pyrochlore scandium disilicate
functional: GGA-PBEsol
remark: doubtful: two programs disagree under PBEsol
k at 193 nm: 1.005

Na2CsH3 in Immm, #71
functional: GGA-PBEsol
cell volume per atom: 19.1 Å³ per atom

CdK2O2 in Pbcn, #60, (0 1 0) face, t_film = 9.2 Å
functional: GGA-PBEsol
calculated Eg^dir: 1.185 eV

VCl3 in C2/m, sheet, 1 layer
functional: HSE06+D3(BJ)
total magnetic moment per atom: 0.50 μB/atom